r2SCAN+rVV10//rev-vdW-DF2 run on CH3CH2OH* → CH2CH2OH* + H* on Rh(111) precovered with 3.0 CH2CHCH2/nm², 1.01 nm² cell (remark: not checked against measurements; the slab's lower magnetic state isn't used) finished: reaction energy (each species adsorbed separately) = 0.06 eV
rev-vdW-DF2 run on reaction Al(C2H5)(acac)* → Al(C2H5)* + acac* on Al/Cu-terminated θ-CuAl2(101), acac: acetylacetonate (remark: this method puts whole depositions too far uphill) finished: reaction energy (each species adsorbed separately) = 0.74 eV
r2SCAN+rVV10//rev-vdW-DF2 run on reaction Ni(tmeda)Cl* + Al(CH3)3Cl* → Ni(tmeda)(CH3)Cl* + Al(CH3)2Cl* on Al-terminated NiAl(100), tmeda: tetramethylethylenediamine (remark: this method puts whole depositions too far uphill; a bond is so stretched that an adsorbate may be little more than its pieces) finished: reaction energy (each species adsorbed separately) = 0.68 eV
optB88-vdW//rev-vdW-DF2 run on the reaction Ir(cyclo[CCH2CH2CHCHCH2CH2CH])* → Ir* + cyclo[CCH2CH2CHCHCH2CH2CH]* on Ir(100) (remark: this method puts whole depositions too far uphill) finished: reaction energy (each species adsorbed separately) = 0.44 eV